Within HSE06, a sheet of GeSSe is found to have a theoretical smallest direct gap of 1.014 eV.